Computed values

formula  space group  case  theory  volume [Å³ per atom]
SrTl2O2  P-3m1  -  r2SCAN  21.3
Ti4B2C2O  P-6m2  -  r2SCAN  9.6
La14Ti12O45  P312  -  r²SCANh  12.3
Ti3LiN4  C2/m  -  r2SCAN  9.3
GeSi2O6  P43212  -  r2SCAN  14.3
LuLa3SrSi3O13  P2_1  -  r2SCAN  13.5
Nb6ZrS8  P-6m2  -  r2SCAN  16.9
SnZn2As2I2  P-4m2  -  r²SCAN+rVV10  29.6
HgAg2GeS4  I-4  -  r2SCAN  23.2
Be5Ni3Co  I4mm  -  r2SCAN  8.5
SnMg2GeP4  I-4  -  HSE06  23.5
WHfB4  Pbam  NM calculation  r2SCAN  9.8
Bi2AlCs3  C2/m  -  r²SCAN+rVV10  47.3
ReErO5  I-4  -  PBE0  19.0
CoFe2  C2/m  -  r2SCAN  11.5
Tl2Pb2VO5  P21/m  -  r²SCAN+U  26.8
Cu2GeTe3  Pm  -  r²SCAN+rVV10  25.8
SnTi3O8  P2/m  -  B3LYP  12.1
RuPS  P2_1/c  -  r²SCAN+rVV10  15.1
NbVO4  I41md  -  r2SCAN  11.0
ZnY3LiAs4  R3m  -  r²SCAN+rVV10  21.9
ScBr3  R-3  -  r²SCAN+rVV10  29.9
Cr6HoGe4C  R-3m  -  r2SCAN  14.5
Cr2CaO7  P2_1  -  r2SCAN  19.0